crystal  case  functional  shortest bond from adsorbate Si to surface W [Å]
SiH3(NMe2) adsorbed on bare WC(0001), ending in W  1.14 intact molecules per nm²  rev-vdW-DF2  2.55